Calculated properties

Calculations on Ag2ZnPbS2Te2 in Fmm2, orthorhombic with GGA-PBEsol (remark: without LO-TO splitting) yield a top optical phonon of 340 cm⁻¹. With PET-OMAD-S (machine-learned potential), we obtain for magnesium germanium nitride in P3m1, trigonal a shear modulus (Hill average) of 65.02 GPa, a Young's modulus (Hill average) of 168.3 GPa, an elastic constant C11 of 235.3 GPa, an elastic constant C12 of 109.6 GPa, an elastic constant C13 of 57.16 GPa and an elastic constant C33 of 307.4 GPa. With GGA-PBEsol, we obtain for Cs2Pb2I5Br in Amm2, orthorhombic a volume of 45 Å³ per atom. With r²SCAN, we obtain for TaNb2WP4 in Pmm2, orthorhombic a density of states within about 0.2 eV of the Fermi level of 0.394 states/eV per atom. Calculations on ordered Hf1.5Zr0.5Rh in P4/mmm, tetragonal with rev-vdW-DF2 yield an energy of formation of -0.6 eV per atom. Calculations on Pd3PtSi8 in Pm-3m with AM05 yield a density of states within about 0.4 eV of the Fermi level of 0.307 states/eV per atom. Calculations on In4NAs3 in Amm2, orthorhombic (on the lattice of In4NP3) with r²SCAN yield a density of states within about 0.2 eV of the Fermi level of 0.112 states/eV per atom. With GGA-PBEsol, we obtain for Sr2Ca2SiGeO8 in C2, monoclinic a mean electron mass of 0.42 electron masses.